DFT results

With SevenNet-l3i5 (machine-learned potential), we obtain for IrNbTi2 (P42/mmc, No. 131) (remark: without LO-TO splitting) a top optical phonon of 317 cm⁻¹.